At the DFT (r2SCAN) level, Zn6IrNi2 (P-3m1, no. 164) (remark: elastically unstable) shows a second-order elastic constant C11 of 248 GPa, a second-order elastic constant C12 of 122 GPa, a second-order elastic constant C13 of 83.9 GPa, a second-order elastic constant C33 of 249 GPa, a second-order elastic constant C44 of 21.9 GPa and a second-order elastic constant C14 of 54.2 GPa.
According to DFT (r2SCAN), BiSn6Ir5 (I4mm, no. 107) has a second-order elastic constant C11 of 242 GPa, a second-order elastic constant C12 of 125 GPa, a second-order elastic constant C13 of 94.0 GPa, a second-order elastic constant C33 of 247 GPa, a second-order elastic constant C44 of 55.7 GPa and a second-order elastic constant C66 of 93.0 GPa.
At the r2SCAN+rVV10 level, C20H20CoN2O8 (P-1) shows a second-order elastic constant C45 of -4.9 GPa, a second-order elastic constant C46 of -0.9 GPa and a second-order elastic constant C56 of 0.0 GPa.
At the r2SCAN+rVV10 level, Au2TlRbSe2 (Amm2, no. 38) shows a second-order elastic constant C11 of 31.2 GPa, a second-order elastic constant C12 of 0.1 GPa, a second-order elastic constant C13 of 25.2 GPa, a second-order elastic constant C22 of 49.2 GPa, a second-order elastic constant C23 of 1.7 GPa and a second-order elastic constant C33 of 41.9 GPa.